tetragonal Zn2AsBr (I-42d), lattice fixed to that of Zn2PBr by DFT-HSE06 => calculated band-gap energy 2.31 eV
rhombohedral CaHgBr2 (R-3m) by DFT-PBEsol => c44 -0.27 GPa
rutile VO2 (P4_2/mnm), (110) biaxial strain, ε = +1.5% by DFT-HSE06 (remark: doubtful) => calculated band-gap energy 0.21 eV; vs measured: unstrained VO2 (P21/c): band gap 0.6 eV (298 K)
monoclinic ordered Sn0.5Ge0.25Si0.25 (C2), uniaxial [100] strain of -1.2% by PET-OMat-S (machine-learned potential) => volume 28.4 A^3/atom
rhombohedral MoPd4 (R-3m) by DFT-PBEsol (remark: without LO-TO splitting) => highest phonon wavenumber at q = 0 (without LO–TO splitting) 246 cm^-1
rhombohedral Ba2AuCu (R3m), uniaxial [1-100] strain of -2.4% by PET-OMAD-S (machine-learned potential) => volume 37.5 A^3/atom
KAu2 (Imma) by HISS => lowest optical phonon frequency at Γ (imaginary shown as negative) 38.54 cm^-1
cubic ScPtCuIn (F-43m) by MACE-MPA-0 (machine-learned potential) (remark: without LO-TO splitting) => highest phonon wavenumber at q = 0 (without LO–TO splitting) 197 cm^-1
monoclinic ordered Sr2Mg0.5Cd0.5PAs (Pm) by DFT-r2SCAN => mean bond length between the Mg site and its 3 nearest neighbours 2.649 Å
MnV2S4 (P-1) by DFT-PBEsol (remark: not the ground state; doubtful) => largest atomic spin magnetic moment 2.775 μB
tetragonal MnFe2Co3 (P4/mmm), (110) biaxial strain, ε = -1.2% by HISS => magnetic moment per atom 2.40 Bohr magnetons per atom
Ti7Ge (Pm-3) by DFT-HSE06 (remark: doubtful: it includes the strain energy of another functional's geometry) => E_f -0.12 eV/atom